crystal  space group  method  shear modulus [GPa]  Young's modulus [GPa]
V3CoNi2Si3  No. 62  r²SCAN  105  263